Within r²SCAN, CoNi2Al3 in P4/mmm is found to have an elastic constant C33 of 230.9 GPa, an elastic constant C44 of 142.8 GPa, a Poisson's ratio (Hill average) of 0.274, a longitudinal speed of sound in a polycrystal of 7.132 km/s, a transverse speed of sound in a polycrystal of 3.977 km/s and an elastic Debye temperature of 582.9 K.